r2SCAN+U run on Mn2Sn3O8 [No. 12] finished: ∂E_g/∂p = 3.4 meV/GPa, theoretical slope of E_g versus the natural logarithm of volume = -0.43 eV, theoretical a_V (lowest direct gap) = -0.43 eV, d(log moment)/d(log volume) = 0.02, modulus of hydrostatic compression = 126 GPa